According to DFT-HSE06, CaCu2Si2 in I4/mmm (r2SCAN structure) has a G/A (ballistic) across (001) of 0.672 ×10¹⁵ S/m², a G/A (ballistic) across (100) of 0.559 ×10¹⁵ S/m², a G/A (ballistic) across (110) of 0.554 ×10¹⁵ S/m², a G/A (ballistic) across (101) of 0.586 ×10¹⁵ S/m² and a G/A (ballistic) across (111) of 0.568 ×10¹⁵ S/m².

According to HSE06 on r2SCAN geometries, a Zn atom (neighbours O at 1.98, 2.00, 2.03 and 2.06 Å; nearest metal Zn at 2.81 Å; 2.42 Å from the defect) at interstitial H (charge +1; as a hydroxyl; nearest metals Zn at 2.4 Å, Zn at 2.4 Å, Zn at 2.4 Å, In at 2.5 Å and In at 2.7 Å) in amorphous In-Zn oxide (In:Zn = 1:3) (remark: such values missed their lab check; a learned potential made the glass) has a ⁶⁷Zn NQCC (C_Q) of 21.3 MHz and an asymmetry parameter of the nuclear quadrupole interaction of 0.02.

According to DFT-r2SCAN, wurtzite GaN with 16.7% Ca and 16.7% Hf on the cation sublattice ((0001) film at +2% biaxial strain, one quasi-random Ga32Ca8Hf8N48 cell) (remark: not checked against measurements) has a c-axis longitudinal speed of sound under open-circuit conditions of 5.92 km s⁻¹.

At the DFT-r2SCAN level, a Ga atom (neighbours O at 1.91, 1.93, 2.03 and 2.04 Å; H at 1.75 Å; nearest metal In at 2.95 Å; 1.58 Å from the defect) at an O vacancy holding one H (charge 0; as H on metal; the missing O was bonded to 2 In and 1 Ga; nearest metals Ga at 1.6 Å, In at 1.8 Å, In at 3.2 Å, Ga at 3.2 Å and Zn at 3.5 Å) in amorphous In-Ga-Zn oxide (In:Ga:Zn = 2:1:2) (remark: a learned potential made the glass; this form is never the stable one in HSE06) shows a s-projected atomic spin population (PAW sphere) of -0.003 electrons, a p component of the local spin magnetization in the PAW sphere of 0.008 electrons and a d-orbital spin population in the atom's PAW sphere of 0.013 electrons.

According to DFT-r2SCAN, P on Hf's site in monoclinic HfO2 in P21/c (charge +1) (remark: such values missed their lab check, which had only other elements; the frozen core may make Hf's shifts 10 to 20% too large) has a defect-induced change in the 4f binding energy of one hafnium atom 3.0 Å from the center of the defect (initial-state model, relative to the perfect crystal) of 0.61 eV, an initial-state Hf 4f core-level shift (CLS, binding-energy scale) from the perfect lattice for one atom in the shell 3.5 Å from the defect center, ranked 3rd of the shell's 3 site classes by decreasing value of 0.13 eV, a Hf 4f BE(defective) − BE(pristine), initial state only, single atom, 2nd highest value of 3 kinds of site at 3.5 Å from the defect centre of 0.39 eV, an initial-state Hf 4f ΔBE referenced to the defect-free host (1 atom, distance to defect center 3.5 Å, algebraic maximum over 3 nonequivalent sites at that distance) of 0.48 eV and a defect-induced change in the 4f binding energy of one hafnium atom 4.0 Å from the center of the defect (initial-state model, relative to the perfect crystal) of 0.18 eV.

At the DFT-HSE06 level, Ti on Se's site in free-standing monolayer 2H-WSe2 (remark: a charge is only barely stable; such values missed their lab check) shows an acceptor ionization energy (0/-) of 2.01 eV, a trap depth Ec − Et (0/-) of 0.06 eV and a vacuum-referenced (0/-1) charge transition level of -3.46 eV.

According to transition-state theory on HSE06-D3(BJ)//r2SCAN+rVV10, the reaction O-H* + MoO2Cl2 → O-MoO2Cl* + HCl on a-Ta2O5 (4.7 OH/nm²) (1.27 nm² cell, gas at 10 Pa) (remark: r2SCAN+rVV10 missed its lab check on sticking probabilities; a higher saddle may lie on the way; a lower path may exist; a proton moves first, over the path's highest saddle; includes a surface proton's move; one patch of a glass that a learned potential made; other bonds change too; the slab has a lower form; with estimated vibrations) has a kB T² d ln k/dT for the reaction from the adsorbed state at 250 °C of 0.47 eV and a log10 of the surface reaction rate constant relative to the adsorbed state, k in s⁻¹, T = 250 °C of 8.3.

According to PBE0-D3(BJ), gaseous Zr(NMe2)4(PH3) has a permanent dipole moment of 1.70 D, a HOMO eigenvalue of -5.39 eV, a calculated HOMO–LUMO gap of 4.98 eV, an E_ZPE of 920.3 kJ mol⁻¹, a molar entropy under standard conditions of pressure, 298 K of 687 J/(mol K) and a calculated harmonic wavenumber of the strongest IR absorption band of 2952 cm⁻¹.